DFT results

Within r2SCAN, a chalcopyrite zinc tin nitride(110) slab (slab thickness = 8.4 Å) is found to have an electron affinity of 4.9 eV.
a Pb3Sn3S2Se4(10-10) slab (P-3m1) (slab thickness = 7.3 Å) was studied in r2SCAN, where its electron affinity equals 4.1 eV.
a SrH4N2(110) slab (I4_1/amd) (slab thickness = 7.7 Å) was studied in rSCAN, where its electron affinity equals 1.7 eV.
Within HSE06, a freestanding sheet of In2SSe2 is found to have an electron affinity of 4.3 eV.
Within HSE06, a PtPd3Te8(10-10) slab (P-3m1) (slab thickness = 3.5 Å) (remark: doubtful: this k-mesh is coarse for a metal) is found to have an electron affinity of 4.4 eV.
a Sr2AsI(11-20) slab (R-3m) (slab thickness = 18.2 Å) was studied in EV93, where its electron affinity equals 2.0 eV.
Within HSE06, a Ba4P2O(110) slab (Cmce) (slab thickness = 9.7 Å) is found to have an electron affinity of 1.3 eV.
a MgLa2O4(110) slab (Cmce) (slab thickness = 5.0 Å) was studied in PBEsol, where its electron affinity equals 1.4 eV.
The (11-20) surface of Sc2PAs (P63/mmc) (7.5 Å film) was studied in r2SCAN, where its electron affinity equals 4.2 eV.
A freestanding sheet of Sb2Te5 was studied in PBEsol, where its electron affinity equals 4.3 eV.
a SrCaAg2As2(11-20) slab (P-3m1) (slab thickness = 6.7 Å) was studied in r2SCAN+rVV10, where its electron affinity equals 4.0 eV.
Within HSE06, a HfZr2S6(11-20) slab (P-3m1) (slab thickness = 7.0 Å) is found to have an electron affinity of 4.5 eV.